First-principles data

PBEsol on r2SCAN geometries gives one impact of a neutral 25 eV Xe atom on bare Si(100), with buckled dimers (p(2×2)) (incident along the normal, on a line that passes 1.79 Å from Si at the top and 0.84 Å from Si 1.4 Å below the top, slab at 0 K, at the moment of the greatest force on the projectile) (remark: not checked against measurements; one trajectory, not a mean) a potential energy with respect to the substrate at rest and the projectile at infinite separation of 5.47 eV.
DFT-r2SCAN predicts that a Zn atom (bonded to 5 O; 2.95 Å from the defect) at interstitial H (charge -1; as a hydroxyl; nearest metals Zn at 2.3 Å, Zn at 2.4 Å, Ga at 2.6 Å, Zn at 2.9 Å and Ga at 2.9 Å) in a-Ga-Zn-O (cation ratio Ga:Zn = 1:1) (remark: not checked against measurements; a learned potential made the glass; metals trap two of the electrons; includes a lasting rearrangement of the glass; without the cell's charged background, about 0.2 eV higher per unit of positive charge; with the core hole its sign may differ) has a ΔEB(Zn 1s, initial state) with respect to the pristine-film Zn average of 0.09 eV and a defect-induced initial-state shift in the Zn 1s binding energy of the same atom of 0.32 eV.
PBEsol on HSE06 geometries predicts that an Al–Al defect pair (Al_{Si}–Al_{Si}) in β-carborundum (3C polytype, charge -1, spin 1/2, about C2v symmetry, nucleus: Si with 4 C at 1.85 to 1.89 Å, 3.57 Å from the atom with the most spin, mean of 4 alike) (remark: the isotropic part lacks core polarization) has an A_iso(²⁹Si) of 5.77 MHz and an axial component b of the ²⁹Si hyperfine tensor (A∥ = a + 2b) of -0.20 MHz.
CCSD(T)//ωB97X-D3(BJ) gives the vapor-phase ligand metathesis of TiH2I2 with AlH3 giving TiH3I and AlH2I (remark: not checked against measurements) a ΔH of reaction at 298 K of 57.8 kJ mol⁻¹.
r2SCAN+rVV10 predicts that a substrate-free Hf0.5Zr0.5O2 film 6 cation layers thick, cut parallel to the (001) plane of the antipolar Pbca crystal (indexed on a 10.0 × 5.2 × 5.1 Å cell, Hf and Zr in alternate planes, with 2 × (O replaced by 2 F) on each face per 53 Å² cell) (remark: not checked against measurements) has a surface energy per unit area (mean of both faces, relative to the crystal and free HF and H2O at 0 K) of 0.16 J/m², a formation energy relative to bulk monoclinic P21/c and gas-phase HF and H2O at 0 K of 64.8 meV per cation, a parent-crystal ΔE vs. bulk monoclinic (P21/c) of 22.0 meV per cation and a magnitude of the vacuum-level offset between the two faces of 0.01 eV.
LAK on r2SCAN geometries predicts that an O atom (bonded to 1 In and 3 Zn at 1.90 to 2.58 Å) in amorphous 1:1:2 indium-gallium-zinc oxide (defect-free, quenched sample 7) (remark: such values missed their lab check; a learned potential made the glass) has a C_Q(¹⁷O) of 1.57 MHz.
HISS gives substitutional N on an O site near the amorphous SiO2/amorphous InGaZnO4 interface (0.8 Å into the amorphous InGaZnO4 from interface 1, at a site bonded to 1 Ga + 1 In + 1 Si) (remark: one site in one model; shallow levels aren't counted; includes a wider rearrangement of the stack; a more oxidized form may be more stable) a stable defect charge at EF − EV = 0, with EV that of a-InGaZnO4 of 5 e and a stable charge state with the Fermi level at the conduction band minimum of a-InGaZnO4 of -1 e.
DD-PBE0 gives Cl_O in amorphous In-Zn oxide (In:Zn = 1:5) (at an O site originally bonded to Zn at 1.96 Å, Zn at 1.99 Å, Zn at 2.01 Å, Zn at 2.09 Å, Fermi level at the conduction band minimum, against ½Cl2 and ½O2) (remark: a learned potential made the glass; not checked against measurements; one site in one model) an E_form, charge state +1 of 1.37 eV.
DFT-r2SCAN gives CuPd (Pm-3m, No. 221) (in shear on (110) along [1-11], other stresses relaxed) a lowest vibrational frequency of a small supercell strained 3.5% in shear (rigid translations removed, imaginary shown as negative) of 0.68 THz.
rev-vdW-DF2//r2SCAN+rVV10 predicts that the etch step HCl(g) → Cl (on 1 Ti) + H (on 1 O), with the surface's Ti-O parted (HCl splitting its H-Cl bond, starting over Ti and O) on bare anatase TiO2(001) surface (1.28 nm² cell) (remark: not checked against measurements; other bonds change too; the surface is metastable, as it has a lower form) has an energy change for the same dissociation on going from isolated reactants to the most stable product identified (whose bonding need not match the equation) of -2.04 eV.
DFT-r2SCAN predicts that an O atom (bonded to 3 In; 3.83 Å from the defect) at interstitial H (charge -1; as H on metal; nearest metals Ga at 1.6 Å, In at 2.0 Å, Ga at 2.7 Å, In at 2.7 Å and Ga at 3.3 Å) in a-In-Ga-O (cation ratio In:Ga = 1:1) (remark: such values missed their lab check; a learned potential made the glass; usually not the lowest form at this charge) has a C_Q(¹⁷O) of 4.37 MHz and an EFG asymmetry parameter η of 0.53.
LAK on r2SCAN geometries predicts that an O atom (bonded to 3 Ga and 1 Zn; 3.47 Å from the defect) at interstitial H (charge -1; as a hydroxyl; nearest metals Ga at 2.4 Å, In at 2.4 Å, Ga at 2.5 Å, Zn at 2.6 Å and Ga at 2.7 Å) in amorphous 1:4:1 indium-gallium-zinc oxide (remark: such values missed their lab check; a learned potential made the glass; metals trap two of the electrons, and in HSE06 such forms are almost never as stable as charge +1) has a C_Q(¹⁷O) of -1.11 MHz.
PBE0-D3(BJ)//ωB97X-D3(BJ) gives gaseous Ru(acac)2(NH2)2(CO) (acac: acetylacetonate) (remark: a species has a lower, rearranged form) an E(triplet) − E(singlet) of 30.4 kJ mol⁻¹.
DFT-r2SCAN gives a Ga atom (with a share of the trapped electrons; neighbours O at 1.84, 1.91 and 1.95 Å; nearest metal Ga at 2.39 Å; 2.47 Å from the defect) at interstitial H (charge -1; as a hydroxyl; nearest metals Ga at 2.3 Å, Ga at 2.5 Å, Ga at 2.6 Å, Zn at 2.7 Å and Ga at 2.9 Å) in a-Ga-Zn-O (cation ratio Ga:Zn = 5:1) (remark: such values missed their lab check; a learned potential made the glass; metals trap two of the electrons) a ⁷¹Ga C_Q of -31.5 MHz and an EFG asymmetry parameter η of 0.70.
B2GP-PLYP-D3(BJ)//ωB97X-D3(BJ) gives the gas-phase ion-pair formation e⁻ + MnCp(CO)2(CNMe) → Mn(CO)2(CNMe)⁺ + Cp⁻ + e⁻ (CNMe: methyl isocyanide) (remark: not checked against measurements; the double hybrid and the other functionals disagree) a 0 K thermochemical threshold energy of 9.84 eV.
DFT-r2SCAN predicts that the Ar interstitial (Ar_{i}) in titanium(IV) carbide (TiC) (Fm-3m, No. 225) (most stable site, Ar takes a site of C and pushes that atom out, Ar next to 6 Ti and 4 C, host C displaced off the lattice sites) has a QTAIM atomic charge q(Ar) of -0.23 e and a QTAIM atomic basin volume of Ar of 13.7 Å³.
r2SCAN+rVV10 predicts that one Ar atom in vitreous InGaZnO4 (at one cell's bottleneck, centred 0.75 Å from the nearest atom of the undisturbed glass, closest contact Ar to In 2.70 Å, at the transition state) (remark: a learned potential made the glass; bonds of the glass change; the gas only turns or shifts at the saddle; a lower path may be missing) has a highest harmonic frequency of the guest (host atoms fixed) of 250 cm-1 and a guest harm. vib. freq. (2nd highest, glass fixed) of 190 cm-1.
DFT-r2SCAN gives Sc-doped tetragonal (P42/nmc) Hf0.5Zr0.5O2 with Sc on 12.5% of cation sites and compensating vacancies on 3.12% of O sites (clamped to the polar phase's (111) plane at 0% biaxial strain, in its own lowest orientation, one quasi-random Hf14Zr14Sc4O62 cell) (remark: not checked against measurements) a calculated band gap (counting any defect levels) of 4.57 eV.
PBE0-D3(BJ)//ωB97X-D3(BJ) predicts that gaseous Mo(NCMe) (name: (acetonitrile)molybdenum) (remark: not checked against measurements; a ground state's spin is unsure; the ion may have a lower form) has an adiabatic electron affinity of 0.65 eV.
DD-PBE0 on HSE06 geometries gives an Y–Zr defect pair (Y_{Al}–Zr_{Al}) in wurtzite aluminium nitride (charge -1, spin 1, about Cs symmetry, nucleus: Al with 4 N at 1.86 to 1.94 Å, 3.31 Å from the atom with the most spin) (remark: sensitive to the k-mesh) an e²qQ/h of ²⁷Al of 5.79 MHz and a N↑ − N↓ in the atom's Voronoi cell of 0.007 electrons.
r2SCAN+rVV10 gives a single Au atom adsorbed on clean InP(110) a nearest-neighbor P distance at the saddle point of the minimum-barrier hop of 2.56 angstrom, an adatom z coordinate at the saddle point of the easiest hop, with the clean surface's topmost atom at z = 0 of 0.62 angstrom, a net Bader charge at the saddle point of the lowest-energy hopping path of -0.24 e and a magnitude of the adatom's Hirshfeld spin moment at the transition state of the lowest-barrier hop of 0.28 Bohr magnetons.
RPBE//rev-vdW-DF2 predicts that AlH(CH3O) adsorbed on the ZrAl3(110) surface, D0₂₃ structure, Al-terminated (remark: the same calculation in rev-vdW-DF2 missed its lab check) has a formation energy relative to Al(s), CH4(g), H2O(g) and H2(g) of -0.14 eV.
RPBE//rev-vdW-DF2 gives SiH3Cl(ads) → SiH3(ads) + Cl(ads) on Mo3Si(110) (Si termination, Br precoverage 7.4 nm⁻²) (1.35 nm² cell) (remark: the layer rearranges into a higher form than its reference, and a lower one may exist; an adsorbed state may be short-lived) an Ea,rev (from separately adsorbed products) of 0.01 eV.
r2SCAN-D4/SMD//B3LYP-D4 predicts that the NH3-facilitated reaction of water with SiH(OH)2-SiH3 (a silicon cluster model) that breaks the Si–Si bond in aqueous solution (3 further explicit waters, etchant at 1 mol/L, an alternative to the lowest path found, associative path) (remark: this method missed its lab check) has an effective activation Gibbs energy at 25 °C (maximum rise above the lowest preceding minimum, reactants included) of 46.4 kJ mol⁻¹.
LAK with a full core hole on r2SCAN geometries gives an O atom (neighbours Ga at 1.84 Å (which has 5 O), Ga at 1.98 Å (5 O), In at 2.07 Å (6 O)) in a-In-Ga-O (cation ratio In:Ga = 1:5) (defect-free, quenched sample 1, 1 eV broadening, energy scale calibrated to ZnO's measured peak) (remark: not checked against measurements; a learned potential made the glass) a X-ray absorption cross-section σ at O K-edge peak 1 of 3 of 0.95 Mb, a σ_peak (O K-edge, 2nd of 3 peaks) of 0.73 Mb and an O K-edge XANES peak cross-section (peak 3 of 3) of 0.76 Mb.
r2SCAN+rVV10 predicts that an O vacancy with added H near the interface of amorphous Al2O3 on SnO(001) (1.1 Å into the amorphous Al2O3 from interface 1) (remark: one site in one model; one charge is only metastable; a nearby site is lower; a lower state of another sort isn't counted; the same calculation in HSE06 missed its lab check) has a thermodynamic charge transition level ε(+1/0) referenced to the SnO valence band maximum of 1.02 eV and a thermodynamic charge transition level ε(+1/-1) referenced to the SnO valence band maximum of 0.72 eV.
PBEsol (partly with r2SCAN force constants) + T-matrix and Boltzmann transport predicts that a Ru-on-Ga substitution (Ru_{Ga}) in zinc-blende gallium monophosphide (charge +1, no free-carrier scattering, 1e20 defects/cm³) (remark: the same calculation in r2SCAN missed its lab check on dopants that give free carriers; the defect's scattering is probably a little low; from a small supercell, whose images affect the defect strongly) has a mean phonon relaxation rate due to defect scattering at 0.5 THz of 0.0042 ns⁻¹, a mean phonon relaxation rate due to defect scattering at 1 THz of 0.056 ns⁻¹, a mean phonon relaxation rate due to defect scattering at 1.5 THz of 0.35 ns⁻¹, a mean phonon relaxation rate due to defect scattering at 2 THz of 3.0 ns⁻¹ and a mean phonon relaxation rate due to defect scattering at 3 THz of 22 ns⁻¹.
r2SCAN ΔSCF predicts that an In atom (with a share of the trapped electrons; neighbours O at 2.06, 2.15, 2.28 and 2.52 Å; nearest metal In at 2.83 Å; 3.98 Å from the defect) at interstitial H (charge -1; as a hydroxyl; nearest metals In at 2.6 Å, In at 2.7 Å, In at 2.9 Å, In at 3.2 Å and In at 3.2 Å) in amorphous-phase In2O3 (remark: not checked against measurements; a learned potential made the glass; metals trap two of the electrons, and in HSE06 such forms are almost never as stable as charge +1; includes a lasting rearrangement of the glass; without the cell's charged background, about 0.2 eV higher per unit of positive charge) has a core-electron binding energy shift ΔCEBE of In 3d from the In mean in the defect-free film of -0.08 eV.
DFT-r2SCAN gives P on Si's site next to Si on Hf's site in HfSiO4 (I41/amd) (charge -1, C1 symmetry, local vibrational mode: the only one, mainly a stretch of O-P) (remark: its lab check passed, but had no case like this; may lie within the host's longitudinal optical band) a harmonic wavenumber shift Δν for ¹⁸O-for-¹⁶O substitution at one oxygen atom 1.50 Å from the defect's phosphorus of -22.4 cm-1.
DD-PBE0 on HSE06 geometries predicts that a P–Zr defect pair (P_{Si}–Zr_{Si}) in α-quartz silicon(IV) oxide (P3221, No. 154) (charge 0, spin 1/2, about C1 symmetry, nucleus: O with 1 P at 1.60 Å and 1 Si at 1.63 Å, 1.6 Å from the atom with the most spin) (remark: this charge is never the stable one) has a ¹⁷O Fermi contact term of -38.3 MHz, an axial component of the ¹⁷O hyperfine tensor, (A∥ − A_iso)/2 of -5.50 MHz, a ¹⁷O quadrupole coupling constant of -7.42 MHz and a N↑ − N↓ in the atom's Voronoi cell of 0.034 electrons.
LAK on r2SCAN geometries predicts that an O atom (bonded to 1 In, 1 Ga and 1 Zn at 1.84 to 2.12 Å) (the lower in coupling of 2 such) in amorphous 1:3:6 indium-gallium-zinc oxide (defect-free, quenched sample 5) (remark: such values missed their lab check; a learned potential made the glass) has a C_Q(¹⁷O) of 4.64 MHz.
LAK on r2SCAN geometries predicts that an O atom (bonded to 2 In and 2 Ga; 3.28 Å from the defect) at interstitial H (charge -1; as a hydroxyl; nearest metals Ga at 2.5 Å, Ga at 2.6 Å, Ga at 2.6 Å, In at 2.8 Å and In at 2.8 Å) in amorphous 3:2:1 indium-gallium-zinc oxide (remark: such values missed their lab check; a learned potential made the glass; it may ionize in a larger cell; metals trap two of the electrons, and in HSE06 such forms are almost never as stable as charge +1; includes a lasting rearrangement of the glass) has a C_Q(¹⁷O) of 2.66 MHz.